Simulation summary

crystal, case, theory, remark, result
"chlorinated monoclinic HfO2(-111), with 2.3 terminal Cl and 6.9 bridging Cl per nm²", "one impact of a neutral 15 eV Ar atom, incident along the normal, aimed at a point 0.1 Å from the middle of the widest gap between the top atoms, on a line that passes 0.14 Å from O 0.6 Å below the top and 1.89 Å from Hf 0.1 Å below the top, slab at 0 K", r2SCAN molecular dynamics, "the total energy wasn't well conserved; one trajectory, not a mean", "kinetic energy of the atoms that stay (at the run's end, after 342 fs) 5.75 eV; gain in potential energy (at the run's end, after 342 fs) 5.97 eV; energy carried off by the damping that stands for the surrounding solid (at the run's end, after 342 fs) 2.00 eV"
"initially bare TiN(100), after adding 8.4 Cl per nm²", "one impact of a neutral 50 eV Ar atom, impinging along the normal 0.1 Å from the top atom (Cl), path 0.10 Å from Cl raised 2.2 Å above the top and 0.10 Å from Ti at the top, 0 K substrate", r2SCAN molecular dynamics, "an atom too slow to escape was removed all the same; one trajectory, not a mean", "kinetic energy of the atoms that stay (at the run's end, after 593 fs) 8.53 eV; gain in potential energy (at the run's end, after 593 fs) 12.44 eV; energy carried off by the damping that stands for the surrounding solid (at the run's end, after 593 fs) 27.32 eV"
clean Cu(100), "one impact of a neutral 50 eV Ar atom, at normal incidence, lateral offsets 0.95 Å and 1.75 Å from two Cu atoms at the top, surface at 0 K", r2SCAN molecular dynamics, "one trajectory, not a mean", "kinetic energy of the atoms that stay (at the run's end, after 652 fs) 6.58 eV; gain in potential energy (at the run's end, after 652 fs) 8.65 eV; energy carried off by the damping that stands for the surrounding solid (at the run's end, after 652 fs) 33.50 eV"